DFT results

MeSH adsorbed on a free monolayer of MoS2, coverage 0.72 per nm², intact / r2SCAN+rVV10 / shortest non-bonded adsorbate S to surface S distance: 3.55 Å / largest-magnitude change in C-H bond length on adsorption (signed): 0.002 Å / largest-magnitude change in S-C bond length on adsorption (signed): -0.001 Å / largest-magnitude change in S-H bond length on adsorption (signed): 0.001 Å
hydrogen-passivated Si0.5Ge0.5(100)-(2×1) surface with a single H on every dimer atom, reaction BuSH → SBu* + H* (by S-H scission, opening one of the surface's Si-Ge bonds; BuSH = butanethiol), 1.22 nm² surface unit cell / r2SCAN+rVV10 (remark: one random arrangement of the alloy) / newly formed H-Ge bond length in the product: 1.53 Å / newly formed S-Si bond length in the product: 2.14 Å
α-AlF3 (11-20) surface, reaction Al(CH3)3* → Al vacancy + Al(CH3)3(g) at a top Al atom (originally bonded to 5 F), surface unit cell of 1.39 nm² / RPBE//r2SCAN+rVV10 (remark: not checked against measurements; a state may be metastable; includes a rearrangement of the surface) / energy required for desorption of the etch product: 0.16 eV
hydrogenated amorphous silicon carbonitride (SiCN:H) with 39% H (modelled as Si36N22C28H54), reaction Si-C + H2O → Si-OH + H-C of one molecule with one Si-C bond, at one 1.9 Å bond picked as typical, with the attacked Si bonded to 1 N and 3 C, and the leaving C to 1 H and 3 Si at angles of 104°, 110° and 121° to the bond, with the molecule beside it, before it reacts / r2SCAN+rVV10 (remark: the glass is a bond-switching model) / partial charge of the attacked silicon from Bader analysis: 2.80 e / Bader charge on the leaving C atom: -2.09 e / Bader charge of the molecule-derived O: -1.27 e / net atomic charge of the transferred H from Bader analysis: 0.59 e